Computed values

Task: estimate the PBEsol+DMFT at 600 K with a fixed double counting result for Mn2Ni [Pnma].
Answer: DMFT magnetic-ion character of the band-edge states (lesser of the two edge values, 0 if there is no gap or a broad band defines it) 0.00 %

Task: estimate the r2SCAN+DMFT at 600 K with J = 1 eV result for CrBa₃N₃ [P6₃/m] (j: 1.0, double counting: following, bands: r2scan, kelvin: 600).
Answer: DMFT magnetic-ion character of the band-edge states (lesser of the two edge values, 0 if there is no gap or a broad band defines it) 0.00 %